Computed values

Compound	System	Theory	Remark	Result
a-SiO2 (4.1 OH/nm²)	band of the torsion of OH bonded to Si (mixed with the motion of the slab's own bonds; one mode per cell) at the reacting site after the step O-H* + SiMe3Cl → O-SiMe3* + HCl, in-plane cell area of 1.5 nm²	GGA-PBEsol	not checked against measurements; one small patch, and a learned potential made the glass; the product may have lower forms; less sure, as it couples to atoms that were held; rough, from few k-points	integrated IR absorption intensity per cell, summed over both in-plane polarisations 300 km/mol
Si(100)-(2×1), with one NH2 and one H on each dimer, and every NH2 on the same side of the row	band of the symmetric N-H stretch of NH2 bonded to Si (one mode per cell) at the reacting site after the step N-H* + SiMe3(NMe2) → N-SiMe3* + HNMe2, 1.2 nm² cell	GGA-PBEsol	not checked against measurements; the product may have lower forms	out-of-plane IR intensity per cell 2.1 km/mol